[optB86b-vdW] antiparallel bilayer of Bi2Te3 midway between AbCaB CbAcB and AbCaB AcBaC stacking, stacking listed bottom to top, anions in uppercase (remark: not checked against measurements; sensitive to the choice of valence shells): energy relative to AbCaB CbAcB stacking = 36.09 meV per unit cell, perpendicular distance between facing atomic planes of neighbouring layers = 3.076 Å